Simulation summary

## cubic Rh (Fm-3m, no. 225), interstitial Cl atom (Cl_i), Cl2 partial pressure of 1 bar, provided no compound precipitates
DFT (r2SCAN) results
remark: not checked against measurements; the small cell strains the interstitial, raising its energy
base-10 logarithm of the solid solubility of chlorine at 100 °C in atoms per matrix atom: -76.9
base-10 logarithm of the solid solubility of chlorine at 400 °C in atoms per matrix atom: -44.9
base-10 logarithm of the solid solubility of chlorine at 800 °C in atoms per matrix atom: -30.0

## cubic IrAl (Pm-3m, no. 221), interstitial Cl atom (Cl_i), P_HCl = P_H2 = 1 bar, solid solution only, compounds not considered
r2SCAN+rVV10 on rescaled r2SCAN geometries results
remark: not checked against measurements; the real crystal is probably full of vacancies, unlike this ideal one; the small cell strains the interstitial, raising its energy
base-10 logarithm of the solid solubility of chlorine at 100 °C in atoms per matrix atom: -131.9
base-10 logarithm of the solid solubility of chlorine at 400 °C in atoms per matrix atom: -75.3
base-10 logarithm of the solid solubility of chlorine at 800 °C in atoms per matrix atom: -48.9

## Pt (Fm-3m), interstitial Cl, under 1 bar of Cl2, if no compound forms
r2SCAN+rVV10 on rescaled r2SCAN geometries results
remark: not checked against measurements; run without spin, though r2SCAN would give the crystal moments; the small cell strains the interstitial, raising its energy
base-10 logarithm of the solid solubility of chlorine at 100 °C in atoms per matrix atom: -76.3
base-10 logarithm of the solid solubility of chlorine at 400 °C in atoms per matrix atom: -44.4
base-10 logarithm of the solid solubility of chlorine at 800 °C in atoms per matrix atom: -29.6

## cubic W (Im-3m, no. 229), Cl at a vacancy trap site, equilibrium vacancies, 1 bar Cl2, compound formation excluded
DFT (r2SCAN) results
remark: not checked against measurements
base-10 logarithm of the solid solubility of chlorine at 100 °C in atoms per matrix atom: -64.9
base-10 logarithm of the solid solubility of chlorine at 400 °C in atoms per matrix atom: -37.5
base-10 logarithm of the solid solubility of chlorine at 800 °C in atoms per matrix atom: -24.8